## HfVRe [Imma]
PET-MAD-S 1.6 (machine-learned potential) results
energy of formation: -0.41 eV per atom

## 21R-SiC, [0001]–[1-100] shear strain: +4.5%
DFT (PBEsol) results
mean distance to the nearest neighbour: 1.875 Å
shortest distance from Si to its first shell of neighbours: 1.872 Å
longest distance from Si to its first shell of neighbours: 1.906 Å